Computed values

Formula; Space group; Case; Functional; Remark; Result; expt.
HfGeO₄; Cmmm; -; SevenNet-0+D3(BJ) (machine-learned potential); -; "G_Hill 107.6 GPa; VRH Young's modulus 276.7 GPa; Poisson's ratio νH in the Hill approximation 0.285; longitudinal acoustic velocity (polycrystalline average) 6.737 km s⁻¹; transverse elastic wave velocity in the polycrystal 3.691 km s⁻¹; Debye temperature ΘD from the average sound velocity 550.3 K"; -
B-Ta2O5; C2/c; +2% biaxial strain in the (100) plane, other dimensions held; GW (G0W0@HSE06); -; computed bandgap energy 4.94 eV; unstrained Ta2O5 (phase not stated): band gap = 3.9 eV
LiC₂N₃; Cmcm; -; rVV10; -; softest optical mode frequency at q = 0 (negative if unstable) 41.32 cm-1; -
Fr₃RbCu₄; Pmmm; at the lattice parameters of Fr₃RbAu₄; HSE12+SOC; -; computed bandgap energy 0.00 eV; -
Fe₄Pt₃Pd; C2/m; -; PBEsol; -; volume per atom 13.4 Å³/atom; -
In6WO12; R-3; -1.5% biaxial strain in the (11-20) plane; PET-MAD-S 1.6 (machine-learned potential); -; "elastic strain energy 4.594 meV per atom; mean in-plane stress σ∥ (positive = tensile) -3.912 GPa"; -
V₂Ag₅; I4/mmm; -; PBEsol; -; volume per atom 15.6 Å³/atom; -
Sc₃Ni₂Hg; P4/mmm; -; PET-OMat-S (machine-learned potential); -; "G_Hill 42.37 GPa; VRH Young's modulus 110.4 GPa; stiffness matrix element C11 148.4 GPa; stiffness matrix element C12 65.04 GPa; stiffness matrix element C13 66.41 GPa; stiffness matrix element C33 146.1 GPa"; -
TiPdNiAl; P6̄m2; at the lattice parameters of HfPdNiAl; LAK; -; N(E) within ~0.2 eV of EF 0.682 states/eV per atom; -
Si₄H₈N₂S₂; C2/c; -; GLLB-SC; doubtful; direction-averaged hole mass mh (harmonic mean) 5.334 mₑ; -
Mn₅Fe₆Si; Immm; -; PBEsol; -; net spin moment 1.23 μ_B/atom; -
BaPd₂O₃; Cmmm; at the lattice parameters of BaCu₂O₃; PBEsol; -; N(E) within ~0.2 eV of EF 0.781 states/eV per atom; -
Sc₃TeS₂; P3̄m1; under an applied pressure of 1 GPa; r2SCAN+D3(BJ); -; volumetric strain -1.766 %; -
TiW₂CrN₂; P4mm; -; OFR2; -; N(E) within ~0.2 eV of EF 0.339 states/eV per atom; -
Cd₅SSeTe₃; R3m; +4.5% (0001) biaxial strain, out-of-plane dimension fixed; PET-OMat-S (machine-learned potential); -; "elastic strain energy 32.87 meV per atom; mean in-plane stress σ∥ (positive = tensile) 3.212 GPa"; -
Li₂PbMnCl₆; P1̄; 120° magnetic spiral; PBEsol+U; -; net spin moment 0.00 μ_B/atom; -
Co4Pd5Ni; P2/m; -; PET-OMat-S (machine-learned potential); -; enthalpy of formation 0.06 eV/atom; -
Sc₆MgZnO₂; Fm3̄m; -0.8% (110) biaxial strain; PET-OMat-S (machine-learned potential); -; volume per atom 17.3 Å³/atom; -
Nb₅MoSi₂; P4̄m2; -; LDA; -; N(E) within ~0.2 eV of EF 0.983 states/eV per atom; -
CuAuSn6; R-3; -; SevenNet-0 (machine-learned potential); without LO-TO splitting; top zone-centre optical mode 167 cm-1; -
Ca₂Sr₂SiGe; P4̄m2; under an applied pressure of 4.5 GPa; HSE06; -; computed smallest valence-to-conduction band gap at the same k-point 0.714 eV; -
Cd₇S₂Se₂Te₃; R3̄m; -; mBEEF; -; N(E) within ~0.4 eV of EF 0.208 states/eV per atom; -
NaFeBi₂O₆; R3; -; r2SCAN; -; computed bandgap energy 0.54 eV; -
Y2Sc2InN5; C2; -; AM05; -; enthalpy of formation -1.38 eV/atom; -
Cd₂CrAl₃O₈; R3̄m; +1.12% shear, axes [112̄0] and [0001]; HSE06; -; "highest spin moment of any atom 2.904 μB; elastic strain energy 0.275 meV per atom; shear component of the stress tensor 0.719 GPa"; -
UCoGa; P6̄2m; -; LDA; -; "N(E) within ~0.2 eV of EF 1.478 states/eV per atom; spin polarization near the Fermi level 47.53 %; highest spin moment of any atom 0.896 μB"; -
hexagonal ZrO; P6̄2m; +1.5% (0001) biaxial strain; LDA (VWN); -; N(E) within ~0.2 eV of EF 0.077 states/eV per atom; -
Cd₅Be₃Se₆Te₂; R3m; -; r2SCAN; -; average electron effective mass 0.13 mₑ; -
L12 Pt₃Ga; -; +2.25% shear, axes [110] and [001]; LDA; -; computed bandgap energy 0.00 eV; -
Cs₂SrSnGeS₄; Cm; -; PBEsol; -; computed smallest valence-to-conduction band gap at the same k-point 1.276 eV; -
delafossite CuGaO2; R-3m; +3.38% shear strain between [1-100] and [0001]; HSE06; -; "average nearest-neighbour interatomic distance 1.893 Å; shortest Cu–X distance (X in the first shell) 1.860 Å; distance from Cu to its farthest first-shell neighbor 1.860 Å"; -
RhNiCuPt2; P3m1; at 3 GPa; PBEsol; -; "N(E) within ~0.2 eV of EF 1.521 states/eV per atom; spin polarization near the Fermi level 8.86 %; highest spin moment of any atom 0.548 μB"; -